DFT results

At the PBEsol level, the neutral point defect Zn_Sn in BaSrZn2Sn2 [P-3m1] (24-atom cell) shows an electronic DOS in a window of about ±0.4 eV centered on the Fermi energy of 0.424 states/eV per atom.
At the HSE06 level, the (110) surface of BaSrMgIn [F-43m] (11.7 Å film) shows a WF of 2.29 eV.
At the TPSS level, KBiS2 (10-10) [P-3m1] (7.0 Å film) shows a VBM depth below vacuum of 5.25 eV.
According to HISS, Sc2Co3Pt [P63/mmc] has an electronic DOS in a window of about ±0.4 eV centered on the Fermi energy of 0.374 states/eV per atom, a DOS spin polarization near E_F of -17.62 % and a maximum local spin moment of 1.855 μ_B.